{"formula": "CaIrO3", "sg": "P21/c", "case": "no spin", "xc": "DFT-r2SCAN", "density ρ [g cm⁻³]": 8.15, "E_coh [eV atom⁻¹]": 5.39}
{"formula": "anatase TiO2", "sg": "I41/amd", "case": "ion: H, by: interstitial, directions: 3", "xc": "a search for hops corrected in HSE06 (with a learned potential, which alone relaxed some or all structures)", "energy barrier for interstitial hydrogen migration in three dimensions with the HSE06 hybrid functional [eV]": 1.18}
{"formula": "(001) Be₂SiTa₃ surface", "sg": "Fddd", "xc": "DFT-r2SCAN", "electron work function [eV]": 4.82}
{"formula": "IMo₃S₃", "sg": "R-3", "xc": "DFT-r2SCAN", "remark": "the magnetic order is undecided", "net spin moment [μ_B/atom]": 0.10}
{"formula": "alpha-alumina", "sg": "R-3c", "xc": "a fit to the RPA's screening (on r2SCAN's bands)", "inverse screening length μ [Å⁻¹]": 1.52}
{"formula": "Al₂DyLaO₆", "sg": "Pmn2₁", "xc": "DFT-r2SCAN", "bulk elastic modulus [GPa]": 202}
{"formula": "AlNiO₂", "sg": "C2/m", "xc": "DFT-r2SCAN", "density ρ [g cm⁻³]": 5.00, "signed distance to the hull of all other phases (positive above) [meV atom⁻¹]": 131, "E_coh [eV atom⁻¹]": 5.72}
{"formula": "Ni2In2Ga", "sg": "P-3m1", "case": "(0001) surface, no spin", "xc": "DFT-r2SCAN", "surface energy [J/m2]": 1.11}
{"formula": "(10-10) CoSn-type InNi surface", "xc": "RPBE", "H adsorption energy (RPBE) [eV]": -0.24}
{"formula": "boron monoselenide", "sg": "P6₃/mmc", "xc": "DFT-HSE06", "calculated band gap [eV]": 3.28}
{"formula": "Br₄Rb₂Sn", "sg": "Cmmm", "xc": "r2SCAN+rVV10", "density ρ [g cm⁻³]": 3.33, "signed distance to the hull of all other phases (positive above) [meV atom⁻¹]": 63, "E_coh [eV atom⁻¹]": 3.05}
{"formula": "GaGe₂P", "sg": "Pmm2", "xc": "DFT-HSE06", "volume per atom [Å³/atom]": 21.8}
{"formula": "CoPTb", "sg": "P6₃/mmc", "case": "non-spin-polarized", "xc": "DFT-r2SCAN", "heat of formation [eV atom⁻¹]": -1.09}
{"formula": "Ir₂MgP₂", "sg": "I4/mmm", "xc": "DFT-r2SCAN", "heat of formation [eV atom⁻¹]": -0.51}
{"formula": "CsIr2Si2", "sg": "I4/mmm", "case": "(001) surface, slab: large", "xc": "DFT-r2SCAN", "adsorption energy of CO calculated with the r²SCAN functional [eV]": -0.48}
{"formula": "AlNbO₆Ti", "sg": "Cmmm", "xc": "DFT-r2SCAN", "volume per atom [Å³/atom]": 10.3}
{"formula": "Ca₆O₈Sn", "sg": "Fm-3m", "xc": "DD-r2SCANH with spin-orbit coupling", "calculated band gap [eV]": 6.39}
{"formula": "Pt₄Sb₄Sc₃Y", "sg": "P-43m", "xc": "r2SCAN+rVV10", "bulk elastic modulus [GPa]": 123}
{"formula": "Al₆Mo₈N₁₈Re", "sg": "Amm2", "xc": "DFT-r2SCAN", "heat of formation [eV atom⁻¹]": -0.91}
{"formula": "Dy₂O₇Pt₂", "sg": "Imma", "xc": "DFT-r2SCAN", "remark": "4f moments left out", "net spin moment [μ_B/atom]": 0.00}
{"formula": "gamma-triphosphorus pentanitride", "xc": "DD-r2SCANH", "calculated band gap [eV]": 4.90, "lab value": "P3N5 (amorphous): optical gap = 5.1 eV (film, approximate value)"}
{"formula": "AlOsNCl6", "sg": "Pc", "xc": "evGW0", "calculated band gap [eV]": 5.14}
{"formula": "Cd₃Ni₂Ti", "sg": "Fd-3m", "xc": "DFT-r2SCAN", "density ρ [g cm⁻³]": 8.68, "signed distance to the hull of all other phases (positive above) [meV atom⁻¹]": 15, "E_coh [eV atom⁻¹]": 3.07, "electronic DOS g(E_F) [per eV per atom]": 0.39}
{"formula": "Bi₂KNaPb₄S₄Se₄", "sg": "P2/m", "case": "neutral vacancy on the Pb sublattice (V_Pb)", "xc": "DFT-r2SCAN", "M_tot(with vacancy) − M_tot(pristine) [Bohr magnetons]": 0.00}